DFT results

Formula, Space group, Theory, Result
Ga2CaP2, "P63/mmc, #194", DFT (r2SCAN), electron Fröhlich parameter α_e 0.434; binding energy of the electron polaron 18 meV; electron polaron effective mass 0.37 m_0; Fröhlich α (holes) 0.278; hole polaron stabilization energy 12 meV; polaron-renormalized hole effective mass 0.19 m_0
CsBO2, "R-3c, #167", DFT (r2SCAN), electron Fröhlich parameter α_e 4.82; binding energy of the electron polaron 143 meV; electron polaron effective mass 2.0 m_0; average LO phonon energy 27 meV
CdCuAgSiTe4, "I-4, #82", r2SCAN+rVV10 and r2SCAN, electron Fröhlich parameter α_e 0.138; binding energy of the electron polaron 2.7 meV; electron polaron effective mass 0.091 m_0; Fröhlich α (holes) 0.288; hole polaron stabilization energy 5.6 meV; polaron-renormalized hole effective mass 0.42 m_0
Be3(PO4)2·2H2O, C2/c, DFT (r2SCAN), electron Fröhlich parameter α_e 2.26; binding energy of the electron polaron 210 meV; electron polaron effective mass 0.86 m_0; average LO phonon energy 90 meV
PdRb2F6, "Fm-3m, #225", DFT (r2SCAN), electron Fröhlich parameter α_e 9.86; Fröhlich α (holes) 22.0; average LO phonon energy 22 meV
YSbO4, "P21/c, #14", DFT (r2SCAN), electron Fröhlich parameter α_e 1.99; binding energy of the electron polaron 132 meV; electron polaron effective mass 0.79 m_0; average LO phonon energy 65 meV
NdP3O9, "C2221, #20", DFT (r2SCAN), electron Fröhlich parameter α_e 2.80; binding energy of the electron polaron 175 meV; electron polaron effective mass 1.0 m_0; average LO phonon energy 60 meV
MgSrBaAsP, "Cmc21, #36", r2SCAN+rVV10 and r2SCAN, electron Fröhlich parameter α_e 0.982; binding energy of the electron polaron 28 meV; electron polaron effective mass 0.46 m_0; Fröhlich α (holes) 1.26; hole polaron stabilization energy 36 meV; polaron-renormalized hole effective mass 0.91 m_0
ZnLi2Cl4, "Fd-3m, #227", DFT (r2SCAN), electron Fröhlich parameter α_e 2.56; binding energy of the electron polaron 110 meV; electron polaron effective mass 0.72 m_0; Fröhlich α (holes) 6.24; average LO phonon energy 41 meV
Dy3WO9B, "P63, #173", DFT (r2SCAN), electron Fröhlich parameter α_e 4.22; binding energy of the electron polaron 297 meV; electron polaron effective mass 7.7 m_0; average LO phonon energy 66 meV
K4Nb2Si8O23, P-1, DFT (r2SCAN), electron Fröhlich parameter α_e 22.9; Fröhlich α (holes) 18.3; average LO phonon energy 54 meV
IrAsS, "Pca21, #29", DFT (r2SCAN), electron Fröhlich parameter α_e 0.216; binding energy of the electron polaron 7.2 meV; electron polaron effective mass 0.66 m_0; average LO phonon energy 33 meV